CaO20P7Y (space group C2/c, #15) | r2SCAN meta-GGA | 4d orbital population per Y atom (occupied states) 1.1 | Y 4d-band center vs. VBM (occupied states) -3.54 eV | 3p orbital population per P atom (occupied states) 1.1 | P 3p-band center vs. VBM (occupied states) -5.79 eV | 2p orbital population per O atom (occupied states) 5.0 | O 2p-band center vs. VBM (occupied states) -2.86 eV
RbK2Pb2F7 (space group C2/m) | r2SCAN meta-GGA | 6p orbital population per Pb atom (occupied states) 0.8 | Pb 6p-band center vs. VBM (occupied states) -3.54 eV | 2p orbital population per F atom (occupied states) 5.7 | F 2p-band center vs. VBM (occupied states) -2.90 eV
IrSi2Zr (space group Cmcm, #63) | r2SCAN meta-GGA | 4d orbital population per Zr atom (occupied states) 3.1 | band center ε_4d − EF of occupied Zr states -2.51 eV | 5d orbital population per Ir atom (occupied states) 8.1 | band center ε_5d − EF of occupied Ir states -3.58 eV | 3p orbital population per Si atom (occupied states) 2.8 | band center ε_3p − EF of occupied Si states -4.44 eV
Al12Ba6Bi2O27 (space group R3, #146) | r2SCAN meta-GGA | 3p orbital population per Al atom (occupied states) 0.7 | Al 3p-band center vs. VBM (occupied states) -3.35 eV | 2p orbital population per O atom (occupied states) 5.3 | O 2p-band center vs. VBM (occupied states) -2.26 eV